Compound	Space group	Theory	Remark	Result
mercuric sulfate (HgSO4)	F-43m, No. 216	r2SCAN+rVV10	without LO-TO splitting	top optical phonon 1130 cm-1
LiAgZn2	Fm-3m	PBEsol	-	density of states within about 0.2 eV of the Fermi level 0.254 states/eV per atom; mean Fermi velocity 12.52 10⁵ m/s